We ran PBEsol at r²SCAN's lattice on a Si substitutional on In neighboring a Be substitutional on In (SiIn–BeIn) in InP (Cs geometry, charge q = 0) (remark: further local modes may be missing; the cell may be too small) and found that its average distance between the defect Be and its 3 neighbouring P atoms in a supercell of 64 lattice sites sampled at a single k-point is 2.257 Å and its average distance between the defect Si and its 4 neighbouring P atoms in a supercell of 64 lattice sites sampled at a single k-point is 2.333 Å.